Calculated properties

[r²SCAN with HSE06 band edges] tetragonal Al2GeSe [#122], Se self-interstitial (Se_i) (remark: further charges may be stable): transition level ε(0/-2) measured from the VBM = 1.67 eV, transition level ε(0/-2) measured down from the CBM = 0.14 eV
[r²SCAN with HSE06 band edges] monoclinic CdSiAsP [#9], O substitutional on P (O_P): transition level ε(+1/-1) measured from the VBM = 1.20 eV, transition level ε(+1/-1) measured down from the CBM = 0.61 eV
[r²SCAN with HSE06 band edges] tetragonal CaWO4 [#88], W self-interstitial (W_i) (remark: further charges may be stable): transition level ε(+1/0) measured from the VBM = 3.89 eV, donor ionization energy (+1/0) = 1.79 eV
[HSE] rhombohedral CuSbS3 [#148], Mg substitutional on Cu (Mg_Cu): transition level ε(+1/0) measured from the VBM = 0.87 eV, donor ionization energy (+1/0) = 0.00 eV